Within r2SCAN+rVV10, SnSiO4 (Cmmm, orthorhombic) (+1.5% biaxial strain in the (010) plane) is found to have a computed smallest direct gap of 2.636 eV. Within DFT (PBEsol), Fe3Co (Pmm2, orthorhombic) is found to have a DOS within ~0.2 eV of EF of 1.385 states/eV per atom, a mean Fermi velocity ⟨vF⟩ of 2.726 10⁵ m/s, an isotropically averaged Drude plasma energy of 5.997 eV and a ρ0λ averaged over transport directions of 4.526 10⁻¹⁶ Ω m².